Calculated properties

## In2SbSe in P4/mmm, Bi substituting for In (next to 2 Sb and 4 Se), 1 in 16
r2SCAN-L results
remark: doubtful: it includes the strain energy of another functional's geometry
ΔE_sub: 0.5 eV

## tantalum molybdenum nitride (TaMoN) in #129
WC results
mean density of states in a window of roughly ±0.4 eV centred on E_F: 0.284 states/eV per atom